With r2SCAN+rVV10, we obtain for the etch step (*Si)(*SiH)2SiCl + HCl(g) → (*Si)(*SiH)SiCl2 + *SiH2 (HCl breaking the Si-Si chain bond) on Si(110), with one H on each top Si atom (1.25 nm² cell) (remark: its k-points omit Γ, so the gap may be too wide) a vacuum-aligned HOMO level of the starting slab of -5.47 eV and a lowest unoccupied orbital energy of the initial slab on the absolute vacuum scale of -3.39 eV.
With r2SCAN+rVV10, we obtain for an inhibitor layer of 1,2-ethanedithiol (bound by ethanedithiol → C2H5S2* + H*, opening a bond of the surface) on amorphous SiO2 with 4.1×10¹⁴ OH/cm² (1.45 nm² supercell, coverage of 0.7 molecules/nm²) (remark: one patch of a glass that a learned potential made; sensitive to the site; the slab has a lower form; this layer may not form) a highest occupied level of the slab relative to vacuum of -6.41 eV and a vacuum-referenced conduction band minimum (CBM) of the slab of -1.74 eV.